Computed values

formula & space group & method & result & lab value \\
\hline
Ba$_{2}$Cl$_{2}$FH & P4/nmm & r2SCAN shifted to the HSE06 gap & ordinary index n$_{o}$ at 589 nm (E ⊥ c) 1.79; refractive index n$_{c}$ at 589 nm 1.78 & - \\
C$_{5}$H$_{10}$ErNO$_{8}$ & P2$_{1}$ & r2SCAN+rVV10 shifted to the HSE06 gap & refractive index for 589 nm light polarised parallel to the b-axis 1.62; refractive index at 589 nm at 47° to the c axis 1.63; n(589 nm) at 37° from the a axis 1.67 & - \\
C$_{22}$H$_{28}$Ag$_{2}$N$_{4}$O$_{10}$S$_{2}$ & P$\bar{1}$ & r2SCAN+rVV10 shifted to the HSE06 gap & n(589 nm) at 33° from the a axis 1.58; refractive index at 589 nm for light polarized at 37° to b 1.82; refractive index at 589 nm at 43° to the c axis 2.00 & - \\
GeIn$_{2}$MgN$_{4}$ & I$\bar{4}$2m & r2SCAN shifted to the HSE06 gap & ordinary index n$_{o}$ at 589 nm (E ⊥ c) 2.61; refractive index n$_{c}$ at 589 nm 2.60 & - \\
MgMnO$_{6}$V$_{2}$ & C2/c & r2SCAN+U shifted to the HSE06 gap & refractive index at 589 nm at 32° to the c axis 2.29; refractive index for 589 nm light polarised parallel to the b-axis 2.43; n(589 nm) at 41° from the a axis 2.69 & - \\
NaPaBrCl4 & C2/m & r2SCAN+rVV10 shifted to the HSE06 gap & n(589 nm) at 27° from the a axis 1.66; refractive index for 589 nm light polarised parallel to the b-axis 1.68; refractive index at 589 nm at 43° to the c axis 1.70 & - \\
C$_{7}$H$_{10}$OS$_{4}$Si & P$\bar{1}$ & r2SCAN+rVV10 shifted to the HSE06 gap & n(589 nm) at 47° from the a axis 1.73; refractive index at 589 nm at 10° to the c axis 1.98; n(589 nm) at 44° from the a axis 2.02 & - \\
Ba2MnHfSe5 & Cmc21 & r2SCAN+rVV10 shifted to the HSE06 gap & index of refraction along a at a wavelength of 589 nm 2.92; refractive index for 589 nm light polarised parallel to the b-axis 2.90; refractive index n$_{c}$ at 589 nm 2.70 & - \\
Nb$_4$AmNaO$_{12}$ & #139 & r2SCAN shifted to the HSE06 gap & ordinary index n$_{o}$ at 589 nm (E ⊥ c) 2.26; refractive index n$_{c}$ at 589 nm 2.27 & - \\
lead(II) oxide & I4/m & r2SCAN+rVV10 shifted to the HSE06 gap & ordinary index n$_{o}$ at 589 nm (E ⊥ c) 2.56; refractive index n$_{c}$ at 589 nm 2.49 & PbO (litharge, P4/nmm): refractive index = 2.665 (at 671 nm, in the basal plane, lithium line), refractive index = 2.535 (at 589 nm, along c) \\
Ca$_{3}$NaO$_{6}$Ru & R$\bar{3}$c & r2SCAN shifted to the HSE06 gap & ordinary index n$_{o}$ at 589 nm (E ⊥ c) 2.31; refractive index n$_{c}$ at 589 nm 2.25 & - \\
C5H7N5O2S & P21/c & r2SCAN+rVV10 shifted to the HSE06 gap & refractive index along c* at a wavelength of 589 nm 1.61; index of refraction along a at a wavelength of 589 nm 1.75; refractive index for 589 nm light polarised parallel to the b-axis 1.83 & - \\
MnSe$_{3}$U & Cmcm & r2SCAN shifted to the HSE06 gap & index of refraction along a at a wavelength of 589 nm 2.99; refractive index for 589 nm light polarised parallel to the b-axis 3.31; refractive index n$_{c}$ at 589 nm 3.68 & - \\
MoSSe$_{3}$W & P3m1 & r2SCAN+rVV10 shifted to the HSE06 gap & ordinary index n$_{o}$ at 589 nm (E ⊥ c) 4.87; refractive index n$_{c}$ at 589 nm 3.32 & - \\
Nb3PoBr7 & P3m1 & r2SCAN+rVV10 shifted to the HSE06 gap & ordinary index n$_{o}$ at 589 nm (E ⊥ c) 2.76; refractive index n$_{c}$ at 589 nm 3.21 & - \\
F$_{6}$HgK$_{2}$Na & P2$_{1}$/c & r2SCAN shifted to the HSE06 gap & n(589 nm) at 10° from the a axis 1.51; refractive index for 589 nm light polarised parallel to the b-axis 1.64; refractive index at 589 nm at 25° to the c axis 1.77 & - \\